Calculated properties

Compound; System; Method; Remark; Result
gas-phase reaction of Pt(CH3)2(cod) with PH3 to give PtH(CH3)2(PH2)(cod); cod: 1,5-cyclooctadiene; ωB97M-V//ωB97X-D3(BJ); "this method missed its lab check on transition metals' reaction enthalpies; a species has a lower, rearranged form; the path may end in a higher isomer of the product"; "reaction enthalpy ΔH_r (298 K) 42.5 kJ mol⁻¹; ΔG of reaction at 100 °C and 1 bar 104.1 kJ mol⁻¹; ΔG of reaction at 200 °C and 1 bar 120.7 kJ mol⁻¹; ΔG of reaction at 300 °C and 1 bar 137.1 kJ mol⁻¹; ΔG of reaction at 400 °C and 1 bar 153.4 kJ mol⁻¹"
the gas-phase ligand exchange SiH(N(CH3)2)3 + Si2H6 → SiH2(N(CH3)2)2 + CH3N(CH3)SiH2SiH3; -; PBE0-D3(BJ)//ωB97X-D3(BJ); not checked against measurements; reaction enthalpy ΔH_r (298 K) 30.4 kJ mol⁻¹
homogeneous gas-phase silylation step MoOCl3 + SiH2Cl2 → MoO(SiHCl2)Cl2 + HCl; -; CCSD(T)//ωB97X-D3(BJ); not checked against measurements; reaction enthalpy ΔH_r (298 K) 54.4 kJ mol⁻¹
gas-phase insertion TaH3Cp2 + SiH2 → TaH2(SiH3)Cp2; -; PW6B95-D3(BJ)//ωB97X-D3(BJ); the same calculation in ωB97M-V missed its lab check on transition metals' reaction enthalpies; reaction enthalpy ΔH_r (298 K) -277.5 kJ mol⁻¹
exchange reaction RuHCl(CO)3(g) + BH3(g) → RuH2(CO)3(g) + BH2Cl(g); -; PBE0-D3(BJ)//ωB97X-D3(BJ); not checked against measurements; reaction enthalpy ΔH_r (298 K) -12.4 kJ mol⁻¹
gas-phase ligand exchange MoHCp(CO)3 + Al(CH3)3 → MoH(CH3)(CO)3 + Al(CH3)2Cp; -; r²SCAN-D4//ωB97X-D3(BJ); not checked against measurements; reaction enthalpy ΔH_r (298 K) 236.5 kJ mol⁻¹
gas-phase abstraction Rh(MeCp)(chd) + O → Rh(cyclo[C(CH2)CHCHCHCH])(chd) + OH; chd: 1,3-cyclohexadiene; r²SCAN-D4//ωB97X-D3(BJ); the same calculation in ωB97M-V missed its lab check on transition metals' reaction enthalpies; reaction enthalpy ΔH_r (298 K) -75.0 kJ mol⁻¹
gas-phase insertion Pt(MeCp)(CH3)3 + GeH2 → Pt(GeH2CH3)(MeCp)(CH3)2; -; r²SCAN-D4//ωB97X-D3(BJ); the same calculation in ωB97M-V missed its lab check on transition metals' reaction enthalpies; reaction enthalpy ΔH_r (298 K) -274.7 kJ mol⁻¹
protonolysis reaction WOCl3F(g) + HF(g) → WOCl2F2(g) + HCl(g); -; PBE0-D3(BJ)//ωB97X-D3(BJ); the same calculation in ωB97M-V missed its lab check on transition metals' reaction enthalpies; reaction enthalpy ΔH_r (298 K) -20.4 kJ mol⁻¹
gas-phase ligand exchange YCp3 + AlCl3 → YCp2Cl + AlCpCl2; -; PBE0-D3(BJ)//ωB97X-D3(BJ); not checked against measurements; reaction enthalpy ΔH_r (298 K) -4.8 kJ mol⁻¹
abstraction reaction Ta(CH3)3Cl2 + Br → Ta(CH2)(CH3)2Cl2 + HBr in the gas phase; -; PBE0-D3(BJ)//ωB97X-D3(BJ); the same calculation in ωB97M-V missed its lab check on transition metals' reaction enthalpies; reaction enthalpy ΔH_r (298 K) 34.9 kJ mol⁻¹
exchange reaction YCl3(g) + Zn(C2H5)2(g) → Y(C2H5)Cl2(g) + Zn(C2H5)Cl(g); -; r²SCAN-D4//ωB97X-D3(BJ); not checked against measurements; reaction enthalpy ΔH_r (298 K) 59.9 kJ mol⁻¹